DFT results

Calculations on Ni substituting for Pd in LiPdAl2 [Fm-3m] (12.5% Ni) with optB88-vdW (remark: doubtful) yield a DOS within ~0.4 eV of EF of 0.217 states/eV per atom. With LDA, we obtain for Al12PtCu3 [Im-3m, #229] (remark: doubtful: it includes the strain energy of another functional's geometry) an enthalpy of mixing ΔH_mix from the Pm-3m end members CuAl3 and PtAl3 of -6.739 meV/atom.